With LAK ΔSCF on r²SCAN geometries, we obtain for a Ga atom (neighbours O at 1.86, 1.87, 1.87 and 1.92 Å; nearest metal Zn at 2.83 Å) in amorphous gallium zinc oxide with an atomic Ga:Zn ratio of 1:2 (pristine, quenched model 4) (remark: not checked against measurements; a learned potential made the glass) a core-level Ga 2p binding-energy shift (relative to its element's mean in the defect-free film) of 0.48 eV.